Simulation summary

r2SCAN+U+rVV10 and HSE06 run on CoMnSe2 (cobalt manganese selenide) [P-4m2, No. 115] finished: ν of the strongest IR band = 188 cm⁻¹, integrated intensity of the strongest infrared absorption band = 397 km/mol, sum of infrared (IR) band intensities = 592 km/mol, highest polar longitudinal optical phonon frequency = 256 cm⁻¹
r2SCAN+U and HSE06 run on FePO4 [Pbca, No. 61] finished: ν of the strongest IR band = 1013 cm⁻¹, integrated intensity of the strongest infrared absorption band = 1442 km/mol, sum of infrared (IR) band intensities = 5976 km/mol, highest polar longitudinal optical phonon frequency = 1185 cm⁻¹
DFT (r2SCAN) run on Cu2GaAlSe4 (copper gallium aluminum selenide) [I-42m, No. 121] finished: ν of the strongest IR band = 332 cm⁻¹, integrated intensity of the strongest infrared absorption band = 687 km/mol, sum of infrared (IR) band intensities = 1553 km/mol, highest polar longitudinal optical phonon frequency = 376 cm⁻¹
r2SCAN+U and HSE06 run on CsFe(SO4)2 [P-3, No. 147] finished: ν of the strongest IR band = 1033 cm⁻¹, integrated intensity of the strongest infrared absorption band = 5875 km/mol, sum of infrared (IR) band intensities = 10224 km/mol, highest polar longitudinal optical phonon frequency = 1267 cm⁻¹
r2SCAN+rVV10 and r2SCAN run on In2HfF6 (indium hafnium fluoride) [P-3m1, No. 164] finished: ν of the strongest IR band = 435 cm⁻¹, integrated intensity of the strongest infrared absorption band = 1647 km/mol, sum of infrared (IR) band intensities = 3664 km/mol, highest polar longitudinal optical phonon frequency = 546 cm⁻¹
r2SCAN+rVV10 and r2SCAN run on Cs2SnAs2 (cesium tin arsenide) [Ibam, No. 72] finished: ν of the strongest IR band = 184 cm⁻¹, integrated intensity of the strongest infrared absorption band = 430 km/mol, sum of infrared (IR) band intensities = 704 km/mol, highest polar longitudinal optical phonon frequency = 231 cm⁻¹
r2SCAN+rVV10 and r2SCAN run on KPb2(CO3)2F [P6_3/mmc, No. 194] finished: ν of the strongest IR band = 1442 cm⁻¹, integrated intensity of the strongest infrared absorption band = 5057 km/mol, sum of infrared (IR) band intensities = 7864 km/mol, highest polar longitudinal optical phonon frequency = 1511 cm⁻¹
r2SCAN+U+rVV10 and HSE06 run on Rb2CoCl4 [Pnma] finished: ν of the strongest IR band = 321 cm⁻¹, integrated intensity of the strongest infrared absorption band = 126 km/mol, sum of infrared (IR) band intensities = 638 km/mol, highest polar longitudinal optical phonon frequency = 347 cm⁻¹
r2SCAN and PBEsol+U run on CuFeSe2 (copper iron selenide) [P-42m, No. 111] finished: ν of the strongest IR band = 248 cm⁻¹, integrated intensity of the strongest infrared absorption band = 394 km/mol, sum of infrared (IR) band intensities = 560 km/mol, highest polar longitudinal optical phonon frequency = 265 cm⁻¹
r2SCAN and HSE06 run on Ca3Fe2N4 (calcium iron nitride) [Imm2, No. 44] finished: ν of the strongest IR band = 791 cm⁻¹, integrated intensity of the strongest infrared absorption band = 2716 km/mol, sum of infrared (IR) band intensities = 6694 km/mol, highest polar longitudinal optical phonon frequency = 870 cm⁻¹
DFT (r2SCAN) run on Mg2ZnO3 (magnesium zinc oxide) [Cc, No. 9] finished: ν of the strongest IR band = 476 cm⁻¹, integrated intensity of the strongest infrared absorption band = 709 km/mol, sum of infrared (IR) band intensities = 2990 km/mol, highest polar longitudinal optical phonon frequency = 680 cm⁻¹
r2SCAN+U and HSE06 run on BaFe3(PO4)3 [Imma, No. 74] finished: ν of the strongest IR band = 888 cm⁻¹, integrated intensity of the strongest infrared absorption band = 2481 km/mol, sum of infrared (IR) band intensities = 15148 km/mol, highest polar longitudinal optical phonon frequency = 1172 cm⁻¹
r2SCAN+U and HSE06 run on Sr2FeNbO6 [I4/m] finished: ν of the strongest IR band = 207 cm⁻¹, integrated intensity of the strongest infrared absorption band = 4486 km/mol, sum of infrared (IR) band intensities = 14619 km/mol, highest polar longitudinal optical phonon frequency = 761 cm⁻¹
r2SCAN+U+rVV10 and HSE06 run on MnZrF6·5H2O [C2, No. 5] finished: ν of the strongest IR band = 3304 cm⁻¹, integrated intensity of the strongest infrared absorption band = 3228 km/mol, sum of infrared (IR) band intensities = 19727 km/mol, highest polar longitudinal optical phonon frequency = 3682 cm⁻¹
r2SCAN+U run on ScInW2O8 (scandium indium tungsten oxide) [P-3m1, No. 164] finished: ν of the strongest IR band = 796 cm⁻¹, integrated intensity of the strongest infrared absorption band = 6614 km/mol, sum of infrared (IR) band intensities = 11121 km/mol, highest polar longitudinal optical phonon frequency = 1000 cm⁻¹
DFT (r2SCAN) run on RbGaH2 [Pnma] finished: ν of the strongest IR band = 1476 cm⁻¹, integrated intensity of the strongest infrared absorption band = 1388 km/mol, sum of infrared (IR) band intensities = 4440 km/mol, highest polar longitudinal optical phonon frequency = 1598 cm⁻¹
DFT (r2SCAN) run on HfAuAl [F-43m] finished: ν of the strongest IR band = 163 cm⁻¹, integrated intensity of the strongest infrared absorption band = 275 km/mol, sum of infrared (IR) band intensities = 378 km/mol, highest polar longitudinal optical phonon frequency = 262 cm⁻¹
DFT (r2SCAN) run on Mg2Te2O7 [Cm, No. 8] finished: ν of the strongest IR band = 315 cm⁻¹, integrated intensity of the strongest infrared absorption band = 814 km/mol, sum of infrared (IR) band intensities = 7190 km/mol, highest polar longitudinal optical phonon frequency = 854 cm⁻¹
DFT (r2SCAN) run on stannite CuZn2InS4 [I-42m, No. 121] finished: ν of the strongest IR band = 262 cm⁻¹, integrated intensity of the strongest infrared absorption band = 1005 km/mol, sum of infrared (IR) band intensities = 2006 km/mol, highest polar longitudinal optical phonon frequency = 352 cm⁻¹
r2SCAN+rVV10 and r2SCAN run on Cd2Sn2AsP3 [C2, No. 5] finished: ν of the strongest IR band = 280 cm⁻¹, integrated intensity of the strongest infrared absorption band = 435 km/mol, sum of infrared (IR) band intensities = 2474 km/mol, highest polar longitudinal optical phonon frequency = 353 cm⁻¹
DFT (r2SCAN) run on BaBiO(AsO4) [P-1, No. 2] finished: ν of the strongest IR band = 719 cm⁻¹, integrated intensity of the strongest infrared absorption band = 1181 km/mol, sum of infrared (IR) band intensities = 5416 km/mol, highest polar longitudinal optical phonon frequency = 871 cm⁻¹
r2SCAN+rVV10 and r2SCAN run on Bi(HSeO3)(SeO3) [Cmc2_1, No. 36] finished: ν of the strongest IR band = 699 cm⁻¹, integrated intensity of the strongest infrared absorption band = 1463 km/mol, sum of infrared (IR) band intensities = 6233 km/mol, highest polar longitudinal optical phonon frequency = 3697 cm⁻¹
DFT (r2SCAN) run on LaHfTaO6 (lanthanum hafnium tantalum oxide) [P-31c, No. 163] finished: ν of the strongest IR band = 395 cm⁻¹, integrated intensity of the strongest infrared absorption band = 3414 km/mol, sum of infrared (IR) band intensities = 10394 km/mol, highest polar longitudinal optical phonon frequency = 687 cm⁻¹
r2SCAN+U and HSE06 run on Cs2MnP2O7 [Pnma, No. 62] finished: ν of the strongest IR band = 1092 cm⁻¹, integrated intensity of the strongest infrared absorption band = 1760 km/mol, sum of infrared (IR) band intensities = 6345 km/mol, highest polar longitudinal optical phonon frequency = 1211 cm⁻¹